Computed values

Compound	Symmetry	Case	Functional	Remark	Result
ordered PbSe<sub>0.5</sub>Te<sub>0.5</sub>	R-3m, #166	(11-20) slab, 6.7 Å film	GGA-PBEsol	-	work function Φ 4.46 eV
Cd2 Ni3 Sn2	C2/m, #12	-	LDA	doubtful: it includes the strain energy of another functional's geometry	formation enthalpy -0.03 eV atom⁻¹
Ca2 Hf1 S6 Zr1	R3, #146	As<sub>S</sub> (site 2 of 2), 1 in 18	PBE0@PBE	doubtful	computed maximum bandgap in the neighbourhood of the Fermi energy 1.696 eV
Al1 Ga1 In2 N4	Pm, #6	-	GGA-PBEsol	-	volume per atom 13.0 Å^3/atom
CoCuSi2	-	(010) film, about 12 Å thick (on the ordered crystal's own axes), with Au for the outermost Cu	r²SCAN	-	work function Φ 4.22 eV
c-boron monoarsenide	-	(1 1 0) slab, 8.5 Å film	r²SCAN	-	mean nearest-neighbour distance 2.034 Å; extent of the slab's atomic coordinates along the surface normal 7.114 Å; minimum atomic pair distance r<sub>min</sub> 2.001 Å
tetragonal strontium hafnium oxide	-	(1 0 0) slab, 5.8 Å film	SCAN	-	ionization potential (IP) 5.56 eV
Hf3 Sc1	P6<sub>3</sub>/mmc, #194	(0001) slab, 10.1 Å film	PW91	-	computed band-gap energy 0.00 eV